Compound & Space group & Functional & Remark & Result \\
\hline
ZnAl$_2$Se$_2$S$_2$ & P2, #3 & PBEsol+D3 & doubtful & directionally averaged hole effective mass (harmonic mean) 0.869 mₑ \\
Sr4CaS5 & I4/mmm & rSCAN & - & directionally averaged hole effective mass (harmonic mean) 0.559 mₑ \\
ordered Rb$_{0.5}$Na$_{2.5}$P & P3m1, #156 & r2SCAN meta-GGA & - & directionally averaged hole effective mass (harmonic mean) 0.987 mₑ \\
Ba3LaY3O9 & R3 & DFT (PBEsol) & doubtful & directionally averaged hole effective mass (harmonic mean) 1.647 mₑ \\
RbAlCl$_6$ & P1, #1 & r2SCAN+D3(BJ)-ATM & doubtful & directionally averaged hole effective mass (harmonic mean) 4.471 mₑ \\
ordered AlP$_{0.2}$As$_{0.4}$Sb$_{0.4}$ & Imm2, #44 & DFT (PBEsol) & - & directionally averaged hole effective mass (harmonic mean) 0.346 mₑ; G$_H$ 35.63 GPa; E$_{VRH}$ 90.58 GPa; ν$_{VRH}$ 0.271; theoretical Vickers hardness (H$_v$, empirical model) 5.380 GPa \\
BSi$_2$As & I-42d, #122 & HLE17 & - & directionally averaged hole effective mass (harmonic mean) 0.278 mₑ \\
Ca$_2$PbWO$_6$ & C2/m, #12 & r2SCAN meta-GGA & - & directionally averaged hole effective mass (harmonic mean) 0.596 mₑ; Γ-point frequency of the computational cell's topmost phonon branch 792.2 cm-1 \\
Sr$_2$ThLi$_2$S$_5$ & C2/m, #12 & r2SCAN+D4 & doubtful & directionally averaged hole effective mass (harmonic mean) 0.735 mₑ \\
ZnC4H4Se3S & P1 & DFT (PBEsol) & doubtful & directionally averaged hole effective mass (harmonic mean) 2.045 mₑ \\
ordered Hg$_{0.2}$Mg$_{0.8}$S$_{0.2}$Se$_{0.8}$ & R3m, #160 & r2SCAN+rVV10 & - & directionally averaged hole effective mass (harmonic mean) 0.369 mₑ \\
LiTiPtIn & F-43m & DFT (PBEsol) & - & directionally averaged hole effective mass (harmonic mean) 1.042 mₑ; G$_H$ 64.51 GPa; E$_{VRH}$ 167.1 GPa; elastic modulus C$_{11}$ 183.1 GPa; elastic modulus C$_{12}$ 112.5 GPa \\
ordered Bi$_2$S$_{0.5}$Se$_{0.5}$Te$_2$ & Cm, #8 & r2SCAN+D3(BJ) & - & directionally averaged hole effective mass (harmonic mean) 0.296 mₑ; Γ-point frequency of the computational cell's topmost phonon branch 202.9 cm-1 \\
BiSbSeTe2 & P2/m & HSE06+D3(BJ) & doubtful: the gap is so narrow that the bands may be inverted & directionally averaged hole effective mass (harmonic mean) 0.053 mₑ \\
ordered Hg$_{0.5}$Mg$_{0.5}$S$_{0.75}$Se$_{0.25}$ & Pmm2, #25 & r2SCAN+SOC & - & directionally averaged hole effective mass (harmonic mean) 0.407 mₑ \\
ordered Na$_2$LiP$_{0.5}$Sb$_{0.5}$ & Amm2, #38 & r2SCAN+SOC & - & directionally averaged hole effective mass (harmonic mean) 0.678 mₑ \\
CaHgF$_4$ & P4/mmm, #123 & BLYP & doubtful & directionally averaged hole effective mass (harmonic mean) 2.362 mₑ \\
Na$_3$Ca$_3$AsSb$_2$ & P-62m, #189 & MS1 & - & directionally averaged hole effective mass (harmonic mean) 0.323 mₑ \\
CuNb$_3$O$_8$ & C2/c, #15 & r2SCAN meta-GGA & - & directionally averaged hole effective mass (harmonic mean) 2.632 mₑ \\
Rb$_2$LuGaCl$_6$ & R-3, #148 & TM & doubtful & directionally averaged hole effective mass (harmonic mean) 0.863 mₑ \\
ZnZrO$_3$ & R-3, #148 & TASK & doubtful & directionally averaged hole effective mass (harmonic mean) 1.708 mₑ \\
Mg$_4$O$_3$F$_2$ & C2/m, #12 & r2SCAN meta-GGA & - & directionally averaged hole effective mass (harmonic mean) 2.578 mₑ \\
AuIrS$_2$ & R-3m, #166 & r2SCAN meta-GGA & - & directionally averaged hole effective mass (harmonic mean) 0.597 mₑ \\
Mg2Cd3ZnSe6 & C222 & DFT (PBEsol) & - & directionally averaged hole effective mass (harmonic mean) 0.280 mₑ; G$_H$ 16.71 GPa; E$_{VRH}$ 45.30 GPa; ν$_{VRH}$ 0.355; polycrystalline longitudinal elastic wave velocity v$_l$ 3.919 km s⁻¹ \\
LaTiBiO$_6$ & P312, #149 & r2SCAN meta-GGA & doubtful & directionally averaged hole effective mass (harmonic mean) 4.426 mₑ \\
Cu$_2$ZnSiSSe$_3$ & Cm, #8 & r2SCAN meta-GGA & - & directionally averaged hole effective mass (harmonic mean) 0.395 mₑ \\
ordered Cs$_{1.5}$Rb$_{0.5}$S & P-4m2, #115 & r2SCAN meta-GGA & - & directionally averaged hole effective mass (harmonic mean) 2.246 mₑ \\
SrAl2Te4 & P4/nbm & DFT (PBEsol) & - & directionally averaged hole effective mass (harmonic mean) 0.287 mₑ; G$_H$ 17.00 GPa; E$_{VRH}$ 42.36 GPa; elastic modulus C$_{11}$ 41.07 GPa; elastic modulus C$_{12}$ 18.83 GPa \\
BaPbMgO$_2$Br$_2$ & Cm, #8 & r2SCAN+rVV10 & - & directionally averaged hole effective mass (harmonic mean) 2.036 mₑ \\
Ba2SrCaSe4 & Cmmm & SCAN+rVV10 & - & directionally averaged hole effective mass (harmonic mean) 0.474 mₑ; mixing enthalpy with respect to Cmmm Ba$_3$CaSe$_4$ and Cmmm Sr$_3$CaSe$_4$ 35.33 meV/atom \\
ordered Hf$_{0.5}$Zr$_{0.5}$GeO$_4$ & I-4, #82 & DFT-LDA & - & directionally averaged hole effective mass (harmonic mean) 3.378 mₑ; G$_H$ 98.65 GPa; E$_{VRH}$ 261.4 GPa; Γ-point frequency of the computational cell's topmost phonon branch 804.4 cm-1; mixing enthalpy with respect to I41/a ZrGeO$_4$ and I41/a HfGeO$_4$ 0.136 meV/atom; ν$_{VRH}$ 0.325 \\
Cu$_2$ZnSiO$_4$ & C2/m, #12 & r2SCAN+D3(BJ) & doubtful & directionally averaged hole effective mass (harmonic mean) 2.125 mₑ \\